{"compound": "W3P", "space_group": "I-42m, #121", "method": "r2SCAN meta-GGA", "volume [Å³/atom]": 14.5}
{"compound": "copper(III) oxide", "space_group": "R-3c, #167", "method": "r²SCAN+U", "largest atomic moment [μB]": 0.88, "magnetisation [T]": 0.00, "lead of parallel spins over the best other order [meV per magnetic atom]": -99}
{"compound": "CaBa2O3(011)", "space_group": "Fddd, #70", "method": "r2SCAN meta-GGA", "surface energy [J/m2]": 0.54}
{"compound": "InTi2(10-12)", "space_group": "P-3m1, #164", "method": "r2SCAN meta-GGA", "surface energy [J/m2]": 1.61}